{"formula": "RuMoCa2O6", "sg": "No. 12", "xc": "PET-OMat-S (machine-learned potential)", "remark": "doubtful: it relaxed to a cell whose proportions differ from the given one's by over 8%", "volume [Å³ per atom]": 11.8}
{"formula": "GaIn2Mg3Ba3", "sg": "No. 189", "xc": "r2SCAN+SOC", "remark": "doubtful", "density of states within about 0.2 eV of the Fermi level [states/eV per atom]": 0.893}
{"formula": "tetragonal Mo2B", "sg": "I4/mcm", "case": "-0.5% uniaxial strain along [001]", "xc": "LDA", "density of states within about 0.2 eV of the Fermi level [states/eV per atom]": 0.727}
{"formula": "AlRu5Ti4", "sg": "No. 123", "xc": "r2SCAN+rVV10", "remark": "doubtful: it includes the strain energy of another functional's geometry", "formation energy [eV per atom]": -0.86}
{"formula": "Ni4MgSb2", "sg": "No. 166", "xc": "MACE-MPA-0 (machine-learned potential)", "remark": "doubtful: it relaxed to a cell whose proportions differ from the given one's by over 8%", "lowest optical phonon at the zone centre (negative if imaginary) [cm⁻¹]": -50.88}
{"formula": "ordered Mg0.5Cd0.25Zn0.25S", "sg": "No. 156", "case": "(0001) plane strained biaxially by -1.2%", "xc": "r2SCAN", "calculated band gap [eV]": 2.42}
{"formula": "TiLi2Ag2S4", "sg": "No. 121", "case": "uniaxially strained by +1% along [001]", "xc": "HSE06", "calculated smallest direct gap [eV]": 3.237, "median energy of the optical transitions [eV]": 5.940}
{"formula": "MoTa3Se6Te2", "sg": "No. 25", "xc": "LDA", "remark": "doubtful: it includes the strain energy of another functional's geometry", "formation energy [eV per atom]": -0.65}
{"formula": "Ag3NiPt2", "sg": "No. 12", "case": "at the lattice parameters of Pt2NiCu3", "xc": "r2SCAN", "mean distance to the nearest neighbour [Å]": 2.548, "mean distance from the Ag site to its 12 nearest neighbours [Å]": 2.622}
{"formula": "ordered Bi2Se0.5Te2.5", "sg": "No. 44", "xc": "HSE06", "remark": "doubtful: it includes the strain energy of another functional's geometry", "formation energy [eV per atom]": -0.04}
{"formula": "AsSb", "sg": "No. 194", "xc": "rev-vdW-DF2", "density of states within about 0.2 eV of the Fermi level [states/eV per atom]": 0.462, "mean Fermi velocity [10⁵ m/s]": 9.135, "energy relative to the C2/m structure [meV/atom]": 115.5}
{"formula": "Bi2Ba5OTe", "sg": "No. 123", "xc": "r2SCAN", "elastic Debye temperature [K]": 177.0}
{"formula": "ordered Si0.5Sn0.5", "sg": "No. 156", "case": "(0001) plane strained biaxially by -1.5%", "xc": "HSE06", "calculated band gap [eV]": 1.00}
{"formula": "Au2Cu2Mg6Ba", "sg": "No. 38", "xc": "PET-OMAD-S (machine-learned potential)", "lowest optical phonon at the zone centre (negative if imaginary) [cm⁻¹]": 61.56}
{"formula": "CuTlTe2", "sg": "P-4m2", "xc": "PBEsol", "bulk modulus [GPa]": 46}
{"formula": "TaPt6Ge", "sg": "P4/mmm", "xc": "LAK", "calculated band gap [eV]": 0.00}
{"formula": "ordered Sc0.4In0.4Ga0.2N", "sg": "No. 160", "case": "under 20 GPa pressure", "xc": "PBEsol", "lattice constant a [Å]": 3.118, "lattice constant c [Å]": 37.38, "density [g/cm³]": 7.272, "mean distance to the nearest neighbour [Å]": 2.169}
{"formula": "Zr3S3Se2Te", "sg": "P3m1", "case": "+1.6% biaxial strain in the (0001) plane", "xc": "rev-vdW-DF2", "volume [Å³ per atom]": 25.0}
{"formula": "Cu3Co2Rh2Ir", "sg": "No. 69", "xc": "MACE-MPA-0 (machine-learned potential)", "bulk modulus [GPa]": 194}
{"formula": "Ba3CoV2O9", "sg": "P-3m1", "xc": "r2SCAN", "volume [Å³ per atom]": 12.5}
{"formula": "FeSbTe", "sg": "No. 14", "xc": "r2SCAN", "calculated smallest direct gap [eV]": 0.541}
{"formula": "C8H9NOS", "sg": "No. 2", "case": "under 3 GPa pressure", "xc": "LDA", "remark": "doubtful", "mean electron effective mass [electron masses]": 2.78}
{"formula": "Ti2Zr2O", "sg": "P4/mmm", "xc": "PBEsol", "volume [Å³ per atom]": 16.2}
{"formula": "BrI", "sg": "Cmcm", "case": "started as Cmc21", "xc": "PET-OMAD-S (machine-learned potential)", "remark": "doubtful: it includes the strain energy of another functional's geometry", "formation energy [eV per atom]": -0.24, "lab value": "BrI (Cmc21): formation enthalpy = -2.5 kcal/mol (from solid iodine and liquid bromine, calorimetry)"}
{"formula": "ordered Mg0.2Zn0.8Se0.2Te0.8", "sg": "No. 160", "xc": "HSE06", "calculated band gap [eV]": 1.65}
{"formula": "Cr2GeN", "sg": "No. 194", "xc": "r2SCAN", "net magnetic moment [μB per atom]": 1.29}
{"formula": "Pb2AuPt", "sg": "No. 166", "xc": "WC", "density of states within about 0.2 eV of the Fermi level [states/eV per atom]": 0.432, "mean Fermi velocity [10⁵ m/s]": 10.30}
{"formula": "Ga2CoZr", "sg": "No. 63", "xc": "HSE06", "bulk modulus [GPa]": 151}
{"formula": "Y2Sr2O2S3", "sg": "No. 12", "xc": "r2SCAN", "mean distance from the Y site to its first shell of neighbours [Å]": 2.063}
{"formula": "Li10SiP2Se12", "sg": "No. 105", "case": "uniaxially strained by +1% along [100]", "xc": "PBEsol", "energy relative to the unstrained cell [meV/atom]": 0.183, "uniaxial stress, positive in tension [GPa]": 0.272}
{"formula": "PdMo5", "sg": "No. 123", "xc": "LDA", "density of states within about 0.2 eV of the Fermi level [states/eV per atom]": 1.075}
{"formula": "CoRuNi2", "sg": "Pm", "xc": "r2SCAN", "remark": "doubtful: it includes the strain energy of another functional's geometry", "formation energy [eV per atom]": 0.13}